r²SCAN+U predicts that Fe5O2F8 in P21/c has a net magnetic moment μ of 0.13 μ_B/atom.
DFT (r2SCAN) gives La4CoZn2 in P21/m, monoclinic a La 5d projected DOS at the Fermi level (states/eV per La atom) of 0.90, a La 4f projected DOS at the Fermi level (states/eV per La atom) of 0.095, a Co 3d projected DOS at the Fermi level (states/eV per Co atom) of 0.64 and a Zn 3d projected DOS at the Fermi level (states/eV per Zn atom) of 0.010.
r²SCAN+rVV10 predicts that Pb5GeSe6 in C2/m, monoclinic has a formation energy of -0.57 eV per atom.
r²SCAN with spin–orbit coupling gives LiZnPSe4 in I-4, tetragonal a spin splitting ΔEVB of 3 meV, a valence-band linear Rashba/Dresselhaus spin-splitting coefficient of 0.11 eV Å, a spin splitting ΔCB of 0.00 meV and a conduction-band spin-splitting constant α of 0.05 eV Å.
hybrid DFT (HSE06) gives LuPoBr in Pmmn a theoretical E_gap of 1.39 eV.
DFT (r2SCAN) gives Y3SnS2 in P-3m1, trigonal an unscreened Drude plasma energy of 3.85 eV, a minimum Drude plasma frequency over polarization directions of 2.04 eV, a lowest plasmon energy ħω_pl of 16.26 eV, a plasmonic quality factor −ε1/ε2 at 633 nm of 0.32, a solar absorptance αs (opaque) of 43 % and a light transmittance τv of a 10 nm layer of 50 %.
DFT (r2SCAN) gives ScNi12B6 in R-3m, rhombohedral a formation energy of -0.35 eV per atom.
DFT (r2SCAN) gives Ca2Au2InGa3 in Cm a DOS at the Fermi level of 0.27 per eV per atom.
r²SCAN+rVV10 gives Mn2TiS6 in C2/m, monoclinic a net magnetic moment μ of 0.00 μ_B/atom.
r²SCAN+rVV10 gives C10H2N4O8Pb3 in C2/c an electric field gradient Vzz at H of 2.90 ×10²¹ V/m², a H-site field-gradient asymmetry parameter of 0.08, a magnitude of the H quadrupole coupling constant of 0.201 MHz and a position of the highest-frequency peak in the hydrogen NQR spectrum of 0.154 MHz.
DFT (r2SCAN) predicts that AgRhGeS4 in Imma, orthorhombic has a compression modulus of 96 GPa.
r²SCAN+U gives K2NaNpBr6 in P21/c, monoclinic a Js of 0.14 T.
DFT (r2SCAN) gives Ba3BiO6 in R-3, rhombohedral a plasma frequency of 0.78 eV, a root mean square (RMS) electron velocity on the Fermi surface of 0.83 ×10⁵ m/s, a bulk resistivity × electron mean free path of 75.2 ×10⁻¹⁶ Ω m², a minimum plasma frequency of 0.69 eV, a largest principal plasma frequency of 0.82 eV and a product of bulk resistivity and mean free path (ρ0λ) along the optimal axis of 69.6 ×10⁻¹⁶ Ω m².
DFT (r2SCAN) predicts that Ba3Zn3Ga2 in Cmcm, orthorhombic has a DOS at the Fermi level of 0.63 per eV per atom.
r²SCAN+rVV10 gives C16H17NO6 in P-1, triclinic an electron effective mass along a direction 3° from [100] of 18 m₀.
DFT (r2SCAN) predicts that SrZn2Ga2 in I4/mmm, tetragonal has a reflectivity (450 nm) of 50 %, a reflectivity (550 nm) of 57 %, a reflectivity (633 nm) of 68 % and a reflectivity (650 nm) of 70 %.
DFT (r2SCAN) predicts that TaPd4Cu3 in I4/mmm has a compression modulus of 184 GPa.
DFT (r2SCAN) gives Cr3CAs in Cmcm, orthorhombic a shear modulus G of 81.6 GPa, a modulus of elasticity of 197 GPa, a Poisson ratio of 0.20, a density of 6.41 g/cm3, an inverse volume compressibility of 109 GPa and an AU of 0.26.
DFT (r2SCAN) gives SrAuSn3 in Cmmm, orthorhombic a DOS(EF) (with SOC) of 0.31 per eV per atom.
DFT (r2SCAN) predicts that K5AmO6 in C2/m has an average Bader volume of K of 19.9 Å³, an average Bader volume of Am of 13.2 Å³ and an average Bader volume of O of 16.8 Å³.
DFT (r2SCAN) predicts that ZrRhZn in Cmcm, orthorhombic has a Zn–Zn nearest-neighbor distance of 2.61 Å, a dNN(Rh–Zn) of 2.64 Å and a dNN(Zr–Rh) of 2.74 Å.
DFT (r2SCAN) predicts that BaGaN in C2/m, monoclinic has a C11 of 92.6 GPa, a C12 of 26.5 GPa, a C13 of 30.0 GPa, a C22 of 84.9 GPa, a C23 of 31.7 GPa and a C33 of 74.2 GPa.
DFT (r2SCAN) gives AmSb3O9 in Cmcm, orthorhombic an effective mass of electrons of 4.20 m₀.
r²SCAN+U shifted to the HSE06 gap predicts that RbFe(CO3)2 in R-3, rhombohedral has a n(E ⊥ c) at 589 nm of 1.86 and a refractive index nc at 589 nm of 1.61.